Simulation summary

1. IGZO [P2/m, No. 10], complex formed by an oxygen vacancy and nitrogen incorporated on the oxygen sublattice, Ga and Zn ordered in rows, charge +1, on the O site with 2 Ga at 1.88 to 2.15 Å and 2 Zn at 1.97 Å, atom: O with 2 Ga at 1.91 to 1.98 Å and 2 Zn at 2.06 to 2.12 Å, 2.5 Å from the defect: DFT-r2SCAN ground-state q_Bader(O) -1.30 e, Bader charge difference Δq of O (defective minus pristine crystal) 0.00 e
2. SrNi₂Al₉ intermetallic [P6/mmm, No. 191], relaxed using the r2SCAN functional: HSE06 + Boltzmann transport with a constant relaxation time (remark: the same calculation in r2SCAN missed its lab check on Hall coefficients for a constant mean free path; the mean Hall coefficient's sign depends on the scattering that is assumed) ordinary low-field Hall coefficient RH for B ∥ a at 295 K (negative for electrons) 4.63 ×10⁻¹⁰ m³/C, initial slope dρ_H/dB of the ordinary Hall resistivity at 295 K for B ∥ c (negative if electron-like) -0.151 ×10⁻¹⁰ m³/C, orientation-averaged normal Hall coefficient at 295 K (low field, negative for n-type conduction) 3.04 ×10⁻¹⁰ m³/C